Within PBE0-D3(BJ)//ωB97X-D3(BJ), the gas-phase dissociative ionization e⁻ + GaMe(NHMe) → Ga(NHMe) + CH3⁺ + 2 e⁻ (remark: not checked against measurements) is found to have a thermochemical reaction threshold ΔE(0 K) of 11.17 eV. Within CCSD(T)//ωB97X-D3(BJ), the gas-phase dissociative ionization e⁻ + TeEtF → TeF + C2H5⁺ + 2 e⁻ (remark: not checked against measurements) is found to have a thermochemical reaction threshold ΔE(0 K) of 10.33 eV.